[r2SCAN] CdO4Sn3 [P21/m], point defect N_O (site 1 of 4), substituted fraction x = 1/16 (remark: doubtful: it includes the strain energy of another functional's geometry): substitution energy E_sub = 4.02 eV
[r²SCAN+D3(BJ)-ATM] alpha-cristobalite BeF2 [P41212], O substituting for F, 1 in 16: substitution energy E_sub = 3.83 eV